Compound & Space group & Method & Number of electrons in occupied 4d states per Rh atom & Occupied Rh 4d band center relative to the Fermi level [eV] & Number of electrons in occupied 3d states per Cu atom & Occupied Cu 3d band center relative to the Fermi level [eV] \\
\hline
Ca2RhCu & Amm2 & DFT-r2SCAN & 9.0 & -1.65 & 9.8 & -2.90 \\